Calculated properties

With PBE+U, we obtain for CoTl2O4 (Cmcm) a length of lattice vector a of 6.072 angstrom, a lattice parameter b of 9.777 angstrom and a length of lattice vector c of 6.933 angstrom.
Calculations on CrTiNbN3 (P-3m1) (+1.2% uniaxial strain along [0001]) with PBEsol yield a length of lattice vector a of 2.996 angstrom, a length of lattice vector c of 14.59 angstrom, a density ρ of 6.874 g/cm3, a mean nearest-neighbor separation of 2.099 angstrom, a min. N–1NN distance of 2.055 angstrom and a distance from nitrogen to the furthest atom in its first coordination sphere of 2.181 angstrom.
With PBE, we obtain for HfGeSi2O8 (Pmmm) a length of lattice vector a of 2.880 angstrom, a lattice parameter b of 6.374 angstrom, a length of lattice vector c of 6.386 angstrom, a density ρ of 6.165 g/cm3, a mean nearest-neighbor separation of 1.862 angstrom and a min. Ge–1NN distance of 1.830 angstrom.
Calculations on CsAlSeTe (Fmmm) with PBE yield a length of lattice vector a of 6.994 angstrom, a lattice parameter b of 12.42 angstrom, a length of lattice vector c of 13.16 angstrom, a density ρ of 4.257 g/cm3, a mean nearest-neighbor separation of 2.772 angstrom and a min. Cs–1NN distance of 3.497 angstrom.
With PBE, we obtain for Ir2RhNiAl4 (P4mm) (+1.5% biaxial strain in the (001) plane) a length of lattice vector a of 3.030 angstrom, a length of lattice vector c of 11.69 angstrom, a density ρ of 10.12 g/cm3, a mean nearest-neighbor separation of 2.581 angstrom, a min. Ir–1NN distance of 2.616 angstrom and a distance from iridium to the furthest atom in its first coordination sphere of 3.030 angstrom.
Calculations on Re2MoO9 (P4/mmm) (-1% uniaxial strain along [110]) with PBE yield a length of lattice vector a of 3.793 angstrom, a length of lattice vector c of 11.41 angstrom, a density ρ of 6.192 g/cm3, a mean nearest-neighbor separation of 1.889 angstrom, a min. Re–1NN distance of 1.871 angstrom and a distance from rhenium to the furthest atom in its first coordination sphere of 1.904 angstrom.
Calculations on Zr6Ir7Ni8Al8 (Fm-3m) with PBE yield a length of lattice vector a of 12.08 angstrom.
Calculations on TaMo3S8 (P-6m2) (-1.5% biaxial strain in the (0001) plane) with r2SCAN+D3(BJ) yield a length of lattice vector a of 3.161 angstrom, a length of lattice vector c of 24.70 angstrom, a density ρ of 5.635 g/cm3, a mean nearest-neighbor separation of 2.406 angstrom, a min. Ta–1NN distance of 2.429 angstrom and a distance from tantalum to the furthest atom in its first coordination sphere of 2.429 angstrom.